Q: What does r2SCAN on HSE06 geometries give for ruthenium incorporated on the zinc sublattice (Ru_Zn) in ZnO (charge 0, spin 2, about Cs symmetry, nucleus: Zn with 4 O at 1.96 to 1.98 Å, 3.13 Å from the atom with the most spin, mean of 2 alike)?
A: The CQ(⁶⁷Zn) is 6.52 MHz and the site spin magnetisation (Voronoi-cell integration) is 0.007 electrons.

Q: What does DFT-HSE06 give for a germanium–zinc defect pair (Ge_Al–Zn_Al) in AlN (charge -1, spin 1/2, about C1 symmetry, nucleus: Zn with 4 N at 2.01 to 2.06 Å, part of the defect, 3.24 Å from the atom with the most spin) (remark: this charge is never the stable one)?
A: The CQ(⁶⁷Zn) is 4.51 MHz, the ηQ is 0.66 and the site spin magnetisation (Voronoi-cell integration) is 0.000 electrons.